{"formula": "amorphous InGaZnO4 with 6.9 OH per 100 Å² of surface", "case": "reaction HfCl4 → HfCl3* + Cl* at a full inhibitor layer of aniline (bound by aniline + OH* → C6H6N* + H2O; 4.3 per nm²), 1.16 nm² cell", "xc": "rev-vdW-DF2//r2SCAN+rVV10", "remark": "not checked against measurements; one patch of a glass that a learned potential made; the slab has a lower form", "adsorbed-product state energy with respect to the isolated reactants [eV]": 0.46}
{"formula": "coherent rutile TiO2/GeO2 multilayer with periodic (001) stacking", "case": "3 and 3 cation planes in turn, stress-free, space group Amm2", "xc": "r2SCAN+rVV10", "remark": "not checked against measurements", "effective coordination number of Ge": 6, "maximum atomic displacement of Ge relative to its ideal position [Å]": 0.04, "maximum atomic displacement of O relative to its ideal position [Å]": 0.08}
{"formula": "gallium zinc oxide (amorphous, 1 Ga per 1 Zn)", "case": "O atom (neighbours Ga at 1.91 Å (which has 4 O), Ga at 1.93 Å (4 O), Zn at 2.07 Å (4 O), Zn at 2.24 Å (4 O); 2.84 Å from the defect) at an O vacancy (charge +1; the missing O was bonded to 1 Ga and 3 Zn; nearest metals Zn at 1.6 Å, Zn at 1.7 Å, Zn at 2.4 Å, Ga at 3.1 Å and Ga at 3.3 Å)", "xc": "r²SCAN", "remark": "not checked against measurements; a learned potential made the glass; this form is never the stable one in HSE06", "¹⁷O isotropic hyperfine coupling constant [MHz]": -35.1, "smallest-magnitude principal value of the ¹⁷O hyperfine tensor [MHz]": -29.0, "intermediate-magnitude principal value of the ¹⁷O hyperfine tensor [MHz]": -29.1, "principal ¹⁷O HFCC (largest in magnitude) [MHz]": -47.1}
{"formula": "Si", "case": "Zr_i defect, charge +2, spin 1, about C3v symmetry, nucleus: Si with 4 Si at 2.32 to 2.46 Å and 1 Zr at 2.57 Å, 2.57 Å from the atom with the most spin", "xc": "HSE", "net unpaired spin inside the atomic Voronoi polyhedron [electrons]": 0.079, "net s-electron spin within the atom's projector augmented-wave sphere [electrons]": -0.001, "PAW-sphere p spin population of the atom [electrons]": 0.012, "atomic d spin population ρd (PAW sphere) [electrons]": 0.006}